crystal; case; functional; remark; surface stress along the 2.90 Å cell edge (tensile positive) [N/m]; transverse surface stress (90° to the 2.90 Å cell axis, tensile > 0) [N/m]; magnitude of the surface shear stress along the 2.90 Å cell edge [N/m]
a free-standing (001) film of 6 cation layers cut from θ (C2/m) Al2O3; indexed on a 11.8 × 2.9 × 5.6 Å cell, bare; r²SCAN+rVV10; "not checked against measurements; it may have no barrier to the lower form; only metastable"; -0.04; 8.47; 0.00